formula; case; theory; remark; initial-state ΔBE(O 1s) vs. the O mean in the defect-free film [eV]; ΔEB(O 1s, initial state) with respect to the same site in the defect-free cell [eV]
amorphous In-Ga-Zn-O (In:Ga:Zn = 2:2:1); "O atom (bonded to 2 Ga and 1 Zn; 3.68 Å from the defect) at interstitial H (charge -1; as H on metal; nearest metals Ga at 1.6 Å, In at 2.5 Å, Zn at 3.3 Å, Zn at 3.3 Å and In at 3.3 Å)"; r²SCAN; "not checked against measurements; a learned potential made the glass; usually not the lowest form at this charge; without the cell's charged background, about 0.2 eV higher per unit of positive charge; with the core hole its sign may differ"; -0.06; 0.04
amorphous In-Ga-Zn-O (In:Ga:Zn = 2:1:1); "O atom (bonded to 1 Ga and 2 Zn; to 1 In, 1 Ga and 1 Zn without the defect; 2.39 Å from the defect) at an O vacancy (charge +2; the missing O was bonded to 2 In and 2 Zn; nearest metals Zn at 1.8 Å, Zn at 2.1 Å, In at 2.3 Å, In at 2.7 Å and Ga at 3.3 Å)"; r²SCAN; "not checked against measurements; a learned potential made the glass; includes a lasting rearrangement of the glass; without the cell's charged background, about 0.2 eV higher per unit of positive charge; with the core hole its sign may differ"; 0.06; 0.00
amorphous InGaZnO4 of low density (5.24 g/cm³); "O atom (bonded to 1 In, 1 Ga and 1 Zn; 2.66 Å from the defect) at interstitial H (charge -1; as a hydroxyl; nearest metals In at 2.5 Å, In at 2.7 Å, Zn at 2.8 Å, In at 2.8 Å and In at 3.1 Å)"; r²SCAN; "not checked against measurements; a learned potential made the glass; metals trap two of the electrons, and in HSE06 such forms are almost never as stable as charge +1; includes a lasting rearrangement of the glass; without the cell's charged background, about 0.2 eV higher per unit of positive charge; with the core hole its sign may differ"; 0.47; 0.01
amorphous In-Ga-Zn-O (In:Ga:Zn = 5:1:6); "O atom (neighbours Zn at 1.95 Å (which has 4 O), Zn at 2.03 Å (4 O), Zn at 2.08 Å (3 O), In at 2.21 Å (5 O); 2.55 Å from the defect) at interstitial H (charge -1; as H on metal; nearest metals Zn at 1.7 Å, Zn at 1.8 Å, Zn at 2.7 Å, Zn at 3.1 Å and Zn at 3.2 Å)"; r²SCAN; "not checked against measurements; a learned potential made the glass; usually not the lowest form at this charge; without the cell's charged background, about 0.2 eV higher per unit of positive charge; with the core hole its sign may differ"; -0.12; -0.30
amorphous In-Ga-Zn oxide (In:Ga:Zn = 2:1:2); "O atom (bonded to 3 In and 1 Zn; 3.12 Å from the defect) at interstitial H (charge -1; as a hydroxyl; nearest metals In at 2.6 Å, In at 2.6 Å, Zn at 2.7 Å, Zn at 2.8 Å and Zn at 3.0 Å)"; r²SCAN; "not checked against measurements; a learned potential made the glass; it may ionize in a larger cell; metals trap two of the electrons, and in HSE06 such forms are almost never as stable as charge +1; includes a lasting rearrangement of the glass; without the cell's charged background, about 0.2 eV higher per unit of positive charge; with the core hole its sign may differ"; 0.00; -0.12
amorphous In-Ga-Zn-O (In:Ga:Zn = 10:1:1); "O atom (bonded to 4 In; 3.11 Å from the defect) at an O vacancy holding two H (charge 0; as two H on metals; the missing O was bonded to 4 In; nearest metals In at 2.1 Å, In at 2.2 Å, In at 2.3 Å, In at 2.3 Å and In at 3.4 Å)"; r²SCAN; "not checked against measurements; a learned potential made the glass; with the core hole its sign may differ"; 0.14; 0.10
amorphous oxide of In and Ga in the atomic ratio 1:1; "O atom (bonded to 2 In and 1 Ga; to 3 In and 1 Ga without the defect; 2.06 Å from the defect) at an O vacancy (charge +2; the missing O was bonded to 1 In and 2 Ga; nearest metals In at 2.1 Å, Ga at 2.2 Å, Ga at 2.3 Å, Ga at 2.7 Å and Ga at 3.2 Å)"; r²SCAN; "not checked against measurements; a learned potential made the glass; includes a lasting rearrangement of the glass; without the cell's charged background, about 0.2 eV higher per unit of positive charge; with the core hole its sign may differ"; 0.07; 0.51
amorphous oxide of In and Ga in the atomic ratio 3:1; "O atom (bonded to 2 In and 1 Ga; 2.88 Å from the defect) at interstitial H (charge -1; as a hydroxyl; nearest metals In at 2.6 Å, In at 2.6 Å, In at 3.2 Å, Ga at 3.2 Å and In at 3.3 Å)"; r²SCAN; "not checked against measurements; a learned potential made the glass; it may ionize in a larger cell; metals trap two of the electrons, and in HSE06 such forms are almost never as stable as charge +1; without the cell's charged background, about 0.2 eV higher per unit of positive charge; with the core hole its sign may differ"; -0.04; -0.04
amorphous In-Ga-Zn-O (In:Ga:Zn = 3:1:2); "O atom (bonded to 1 In, 1 Ga and 2 Zn; to 1 In, 1 Ga and 1 Zn without the defect; 2.77 Å from the defect) at an O vacancy holding two H (charge +2; as one H on metal and a hydroxyl; the missing O was bonded to 1 In, 1 Ga and 2 Zn; nearest metals Zn at 1.7 Å, Ga at 2.0 Å, Zn at 2.1 Å, In at 3.0 Å and Ga at 3.4 Å)"; r²SCAN; "not checked against measurements; a learned potential made the glass; includes a lasting rearrangement of the glass; without the cell's charged background, about 0.2 eV higher per unit of positive charge; with the core hole its sign may differ"; -0.05; -0.12
amorphous oxide of In and Zn in the atomic ratio 2:1; "O atom (neighbours In at 2.09 Å (which has 4 O), In at 2.15 Å (6 O), In at 2.16 Å (3 O); 2.3 Å from the defect) at an O vacancy (charge 0; the missing O was bonded to 2 In and 2 Zn; nearest metals In at 1.7 Å, Zn at 2.2 Å, In at 2.4 Å, Zn at 2.6 Å and Zn at 3.3 Å)"; r²SCAN; "not checked against measurements; a learned potential made the glass; with the core hole its sign may differ"; 0.28; 0.38
amorphous In-Ga-Zn-O (In:Ga:Zn = 4:1:1); "O atom (bonded to 2 In and 2 Zn; 3.40 Å from the defect) at an O vacancy (charge 0; the missing O was bonded to 3 In and 1 Ga; nearest metals Ga at 1.5 Å, In at 1.8 Å, In at 2.3 Å, In at 2.8 Å and In at 3.8 Å)"; r²SCAN; "not checked against measurements; a learned potential made the glass; with the core hole its sign may differ"; 0.04; -0.01
amorphous In-Ga-Zn-O (In:Ga:Zn = 1:3:2); "O atom (bonded to 2 Ga and 1 Zn; 3.42 Å from the defect) at interstitial H (charge -1; as a hydroxyl; nearest metals Zn at 2.4 Å, In at 2.7 Å, Ga at 2.7 Å, Zn at 2.7 Å and In at 2.8 Å)"; r²SCAN; "not checked against measurements; a learned potential made the glass; metals trap two of the electrons, and in HSE06 such forms are almost never as stable as charge +1; includes a lasting rearrangement of the glass; without the cell's charged background, about 0.2 eV higher per unit of positive charge; with the core hole its sign may differ"; -0.48; -0.16
amorphous In-Ga-Zn-O (In:Ga:Zn = 5:1:3); "O atom (bonded to 3 In and 1 Zn; 3.22 Å from the defect) at interstitial H (charge +1; as a hydroxyl; nearest metals Zn at 2.3 Å, In at 2.6 Å, In at 2.7 Å, In at 2.8 Å and In at 2.9 Å)"; r²SCAN; "not checked against measurements; a learned potential made the glass; without the cell's charged background, about 0.2 eV higher per unit of positive charge; with the core hole its sign may differ"; 0.10; 0.08
amorphous In-Ga-Zn oxide (In:Ga:Zn = 4:2:3); "O atom (bonded to 3 In and 1 Zn; 3.54 Å from the defect) at interstitial H (charge -1; as a hydroxyl; nearest metals Zn at 2.4 Å, Zn at 2.4 Å, Ga at 2.5 Å, Zn at 2.6 Å and Ga at 2.8 Å)"; r²SCAN; "not checked against measurements; a learned potential made the glass; it may ionize in a larger cell; metals trap two of the electrons, and in HSE06 such forms are almost never as stable as charge +1; without the cell's charged background, about 0.2 eV higher per unit of positive charge; with the core hole its sign may differ"; 0.12; -0.17
amorphous oxide of In and Ga in the atomic ratio 1:2; "O atom (bonded to 1 In and 2 Ga; 2.66 Å from the defect) at interstitial H (charge +1; as a hydroxyl; nearest metals Ga at 2.3 Å, In at 2.5 Å, In at 2.5 Å, Ga at 2.7 Å and Ga at 2.9 Å)"; r²SCAN; "not checked against measurements; a learned potential made the glass; without the cell's charged background, about 0.2 eV higher per unit of positive charge; with the core hole its sign may differ"; -0.04; -0.02
amorphous oxide of Ga and Zn in the atomic ratio 1:1; "O atom (neighbours Ga at 1.85 Å (which has 4 O), Ga at 1.87 Å (3 O), Zn at 1.95 Å (4 O); 1.81 Å from the defect) at an O vacancy holding one H (charge -1; as H on metal; the missing O was bonded to 2 Ga and 1 Zn; nearest metals Ga at 1.9 Å, Zn at 1.9 Å, Ga at 2.4 Å, Zn at 3.2 Å and Ga at 3.3 Å)"; r²SCAN; "not checked against measurements; a learned potential made the glass; metals trap two of the electrons, and in HSE06 such forms are almost never as stable as charge +1; without the cell's charged background, about 0.2 eV higher per unit of positive charge; with the core hole its sign may differ"; -0.33; -1.20
amorphous In-Ga-Zn-O (In:Ga:Zn = 1:2:1); "O atom (bonded to 2 Ga and 1 Zn; 3.74 Å from the defect) at interstitial H (charge -1; as a hydroxyl; nearest metals Zn at 2.3 Å, Zn at 2.4 Å, Ga at 2.5 Å, In at 2.7 Å and In at 3.0 Å)"; r²SCAN; "not checked against measurements; a learned potential made the glass; metals trap two of the electrons, and in HSE06 such forms are almost never as stable as charge +1; without the cell's charged background, about 0.2 eV higher per unit of positive charge; with the core hole its sign may differ"; 0.18; -0.05
amorphous Ga-Zn oxide (Ga:Zn = 2:1); "O atom (bonded to 2 Ga and 1 Zn; 3.06 Å from the defect) at an O vacancy (charge 0; the missing O was bonded to 3 Ga; nearest metals Ga at 1.6 Å, Ga at 1.7 Å, Ga at 2.4 Å, Ga at 2.8 Å and Zn at 3.1 Å)"; r²SCAN; "not checked against measurements; a learned potential made the glass; includes a lasting rearrangement of the glass; with the core hole its sign may differ"; -0.79; -0.24
amorphous In-Ga-Zn oxide (In:Ga:Zn = 3:1:1); "O atom (bonded to 2 In and 2 Ga; 3.49 Å from the defect) at an O vacancy (charge 0; the missing O was bonded to 3 In; nearest metals In at 1.9 Å, In at 1.9 Å, In at 2.0 Å, Ga at 3.5 Å and In at 3.8 Å)"; r²SCAN; "not checked against measurements; a learned potential made the glass; with the core hole its sign may differ"; 0.35; -0.01
amorphous oxide of Ga and Zn in the atomic ratio 1:2; "O atom (bonded to 1 Ga and 2 Zn; 2.84 Å from the defect) at interstitial H (charge -1; as H on metal; nearest metals Zn at 1.6 Å, Zn at 1.7 Å, Zn at 2.9 Å, Ga at 3.0 Å and Zn at 3.2 Å)"; r²SCAN; "not checked against measurements; a learned potential made the glass; usually not the lowest form at this charge; without the cell's charged background, about 0.2 eV higher per unit of positive charge; with the core hole its sign may differ"; -0.38; 0.01
amorphous In-Ga-Zn-O (In:Ga:Zn = 1:1:2); "O atom (bonded to 1 In and 2 Zn; 2.82 Å from the defect) at an O vacancy holding one H (charge -1; as H on metal; the missing O was bonded to 1 In, 1 Ga and 2 Zn; nearest metals In at 1.7 Å, In at 2.1 Å, Zn at 2.2 Å, Ga at 2.7 Å and Zn at 3.2 Å)"; r²SCAN; "not checked against measurements; a learned potential made the glass; metals trap two of the electrons, and in HSE06 such forms are almost never as stable as charge +1; includes a lasting rearrangement of the glass; without the cell's charged background, about 0.2 eV higher per unit of positive charge; with the core hole its sign may differ"; -0.01; 0.11
amorphous In-Ga-Zn-O (In:Ga:Zn = 1:1:4); "O atom (bonded to 2 Ga and 1 Zn; 2.79 Å from the defect) at an O vacancy holding one H (charge +1; as H on metal; the missing O was bonded to 1 Ga and 2 Zn; nearest metals Ga at 1.7 Å, Zn at 1.9 Å, Zn at 2.9 Å, Ga at 3.4 Å and Zn at 3.4 Å)"; r²SCAN; "not checked against measurements; a learned potential made the glass; without the cell's charged background, about 0.2 eV higher per unit of positive charge; with the core hole its sign may differ"; 0.30; 0.16
amorphous oxide of In and Zn in the atomic ratio 1:1; "O atom (bonded to 1 In and 3 Zn; 3.92 Å from the defect) at interstitial H (charge +1; as a hydroxyl; nearest metals In at 2.3 Å, Zn at 2.5 Å, In at 2.6 Å, In at 2.6 Å and In at 2.9 Å)"; r²SCAN; "not checked against measurements; a learned potential made the glass; without the cell's charged background, about 0.2 eV higher per unit of positive charge; with the core hole its sign may differ"; 0.44; 0.20
amorphous In-Zn oxide (In:Zn = 1:2); "O atom (bonded to 3 In and 2 Zn; 3.44 Å from the defect) at interstitial H (charge +1; as a hydroxyl; nearest metals Zn at 2.3 Å, Zn at 2.4 Å, In at 2.4 Å, Zn at 2.4 Å and In at 2.8 Å)"; r²SCAN; "not checked against measurements; a learned potential made the glass; without the cell's charged background, about 0.2 eV higher per unit of positive charge; with the core hole its sign may differ"; -0.16; 0.16
In2O3 in the amorphous state; "O atom (bonded to 3 In; to 4 In without the defect; 3.91 Å from the defect) at an O vacancy (charge +2; the missing O was bonded to 4 In; nearest metals In at 2.2 Å, In at 2.4 Å, In at 2.4 Å, In at 2.7 Å and In at 4.0 Å)"; r²SCAN; "not checked against measurements; a learned potential made the glass; without the cell's charged background, about 0.2 eV higher per unit of positive charge; with the core hole its sign may differ"; -0.03; -0.40
amorphous oxide of In and Zn in the atomic ratio 5:1; "O atom (bonded to 4 In; 3.49 Å from the defect) at interstitial H (charge -1; as a hydroxyl; nearest metals In at 2.6 Å, In at 2.7 Å, In at 2.8 Å, In at 2.9 Å and In at 2.9 Å)"; r²SCAN; "not checked against measurements; a learned potential made the glass; it may ionize in a larger cell; metals trap two of the electrons, and in HSE06 such forms are almost never as stable as charge +1; includes a lasting rearrangement of the glass; without the cell's charged background, about 0.2 eV higher per unit of positive charge; with the core hole its sign may differ"; 0.28; 0.06
Ga2O3 in the amorphous state; "O atom (neighbours Ga at 1.86 Å (which has 4 O), Ga at 1.89 Å (5 O), Ga at 1.98 Å (4 O); 2.69 Å from the defect) at interstitial H (charge -1; as H on metal; nearest metals Ga at 1.6 Å, Ga at 2.3 Å, Ga at 2.6 Å, Ga at 2.7 Å and Ga at 3.1 Å)"; r²SCAN; "not checked against measurements; a learned potential made the glass; usually not the lowest form at this charge; includes a lasting rearrangement of the glass; without the cell's charged background, about 0.2 eV higher per unit of positive charge; with the core hole its sign may differ"; 0.40; -0.51
amorphous In-Ga-Zn-O (In:Ga:Zn = 1:3:6); "O atom (bonded to 1 In, 1 Ga and 1 Zn; 3.23 Å from the defect) at an O vacancy (charge +2; the missing O was bonded to 4 Zn; nearest metals Zn at 2.2 Å, Zn at 2.3 Å, Zn at 2.5 Å, Zn at 2.6 Å and Zn at 2.7 Å)"; r²SCAN; "not checked against measurements; a learned potential made the glass; without the cell's charged background, about 0.2 eV higher per unit of positive charge; with the core hole its sign may differ"; -0.10; 0.15
amorphous In-Ga-Zn-O (In:Ga:Zn = 3:2:1); "O atom (bonded to 1 In, 1 Ga and 1 Zn; 3.29 Å from the defect) at interstitial H (charge +1; as a hydroxyl; nearest metals Ga at 2.4 Å, Zn at 2.5 Å, Ga at 3.1 Å, In at 3.2 Å and Zn at 3.7 Å)"; r²SCAN; "not checked against measurements; a learned potential made the glass; without the cell's charged background, about 0.2 eV higher per unit of positive charge; with the core hole its sign may differ"; -0.70; 0.11